| formula | case | method | remark | total IR int. of their str. modes (before step, out-of-plane E-field) [km/mol] |
|---|---|---|---|---|
| H/Si(110) (H-capped everywhere but the reacting site) | those unreacted Si-H bonds that were held in place (7 per cell) around the step Cl* + H* → HCl(g) (at two bonded surface atoms (Ge-Cl and Ge-H)), 1.3 nm² surface cell | finite-field PBEsol | not checked against measurements; each bond is taken as a local mode | 43 |
| hydroxylated α-cristobalite SiO2(101) (single silanols, 4.9 OH/nm²) | those unreacted O-H bonds that were held in place (5 per cell) around the step O-SiMe3* + InMe3 → O-InMe2* + SiMe4 (earlier: SiMe3(NMe2) binds at O-H and loses NMe2 as HNMe2), 1.6 nm² surface cell | finite-field PBEsol | not checked against measurements; another conformer than in r2SCAN+rVV10; each bond is taken as a local mode | 32 |